First-principles data

We ran r²SCAN on MnAuSi₂ (P4/mmm) and found that its maximum atomic magnetic moment μ_max is 4.15 Bohr magnetons, its magnetic polarization J is 0.06 T, its spin polarization ratio at the Fermi energy (absolute value) is 3 % and its energy advantage of parallel spin alignment over the best alternative arrangement is -18 meV per magnetic atom.